Calculated properties

the reaction Al(acac)(CH3)* → Al(CH3)* + acac* on Ru(10-15) (acac: acetylacetonate) was studied in harmonic transition-state theory on rev-vdW-DF2 (remark: this method missed its lab check on barriers; the saddle is mainly another motion than the bond's breaking), where its log10 of the forward rate coefficient in s⁻¹ at 200 °C equals 3.8, its log10 of the forward rate coefficient in s⁻¹ at 300 °C equals 5.7, its log10 of the forward rate coefficient in s⁻¹ at 400 °C equals 7.1 and its log10 of the reverse reaction rate per site in s⁻¹ at unit coverages and 300 °C equals 4.6. the bond-breaking step NH3* → NH2* + H* on oxygen-precovered molybdenum (110), 10.7 O nm⁻² (surface cell area 1.12 nm²) was studied in harmonic transition-state theory on optB88-vdW//rev-vdW-DF2 (remark: the same calculation in rev-vdW-DF2 missed its lab check on clean surfaces' barriers; the layer has a lower arrangement that the search missed; the barrier may be too high, as the path starts above the reactants' lowest state), where its log10 of the forward rate coefficient in s⁻¹ at 200 °C equals 0.4, its log10 of the forward rate coefficient in s⁻¹ at 300 °C equals 2.5 and its log10 of the forward rate coefficient in s⁻¹ at 400 °C equals 3.9.